Calculated properties

Formula & Space group & Case & Functional & Remark & Result \\
\hline
rhodium metal & Fm-3m & free-standing [111] nanowire (d = 0.56 nm), periodic cell containing 12 atoms & PBEsol on rescaled r2SCAN geometries & a lower magnetic state may have been missed & density of states at the Fermi level 1.98 states/(eV atom) \\
RuSi & Pm-3m & free-standing 1.24 nm thick (110) film, 6 atomic layers & RPBE on rescaled r2SCAN geometries & - & density of states at the Fermi level 0.288 states/(eV atom) \\
ruthenium & P6₃/mmc & isolated 1.07 nm thick (0001) slab, 5 ML thick & RPBE on rescaled r2SCAN geometries & - & density of states at the Fermi level 1.24 states/(eV atom) \\
cobalt monosilicide & P2₁3 & anti-site disordering, long-range order parameter 0.50, where 1 is ordered and 0 random, begun with parallel moments & GGA-PBEsol & the lattice partly rebuilt itself on relaxing; a cell changed shape, which a film might not allow; not fully relaxed & density of states at the Fermi level 0.56 states/(eV atom); energy above the perfect crystal 0.314 eV/atom \\
IrAl & Pm-3m & isolated 1.12 nm thick (111) slab, 13 atomic planes thick, aluminum outermost on each side & PBEsol on rescaled r2SCAN geometries & - & density of states at the Fermi level 0.296 states/(eV atom) \\
Ag & Fm-3m & free-standing 1.51 nm diameter [110] nanowire, 30 atoms per repeat & r²SCAN & - & density of states at the Fermi level 0.309 states/(eV atom) \\
nickel monosilicide & Pnma & isolated 0.77 nm thick (100) slab, atomic layers: 12, termination: Si on Ni (both surfaces), as-cut outer layer spacing: 0.87 Å & PBEsol on rescaled r2SCAN geometries & - & density of states at the Fermi level 0.478 states/(eV atom) \\
Re₂Al & I4/mmm & randomly located rhenium vacancy defects (V_Re), defect-to-lattice-site ratio 6.2:100, corresponding to 9% of the rhenium positions & r2SCAN on PBEsol geometries & - & density of states at the Fermi level 0.48 states/(eV atom) \\